First-principles data

Crystal	Symmetry	Functional	Remark	top zone-centre optical mode [cm-1]
TiPd7	I4/mmm	PET-OMAD-S (machine-learned potential)	without LO-TO splitting	235
Mo5S7SeTe2	Cm	rVV10	without LO-TO splitting	415
YScIn2N4	P21/m	SevenNet-l3i5 (machine-learned potential)	without LO-TO splitting	549
Ag2CdSiS3Te	Cm	PBEsol	without LO-TO splitting	491
CaPd2Zn2	I4/mmm	PET-OMat-S (machine-learned potential)	without LO-TO splitting	222
V2MoPd	P4/mmm	PBEsol	without LO-TO splitting	287
Pb4CdS5	I4	PBEsol	without LO-TO splitting	227
HfWS4	P21	PBEsol	without LO-TO splitting	400